Computed values

RbY3F10 [Fm-3m, cubic], at T = 300 K
functional: r²SCAN
cubic forces at classical thermal displacements percent of harmonic: 18
four phonon percent of heat carrying phonons scattering: 7
tunnelling percent of conductivity: 14

wurtzite-stannite copper zinc silicon selenide
functional: r²SCAN
rms displacement along one axis (Se, 0 K): 4.2 pm
rms displacement along one axis (Se, 300 K): 9.3 pm

Sc4GeTe4 [C2/m, monoclinic]
functional: r2SCAN with spin–orbit coupling
remark: The undoped crystal's own electrons and holes change the coefficient by 10 μV/K or more up to 10²⁰ per cm³ at 300 K, up to 10²⁰ at 600 K and up to 10²⁰ at 900 K, and the second set's often at heavier doping and lower temperature too. Those values, of which some even have their sign reversed, hang on the overlap, and on giving electrons and holes the same relaxation time. r2SCAN can close a real gap. HSE06 gives these bands no gap
undoped Seebeck coefficient with scattering by density of states (300 K): 5 μV/K
undoped Seebeck coefficient with scattering by density of states (600 K): 15 μV/K
undoped Seebeck coefficient with scattering by density of states (900 K): 18 μV/K

molybdenum trioxide (MoO3) [R3c, rhombohedral], conduction-band electrons
functional: r2SCAN with spin–orbit coupling
highest power factor over relaxation time (300 K): 20 ×10¹⁰ W/(m K² s)
highest power factor over relaxation time (600 K): 52 ×10¹⁰ W/(m K² s)
highest power factor over relaxation time (900 K): 70 ×10¹⁰ W/(m K² s)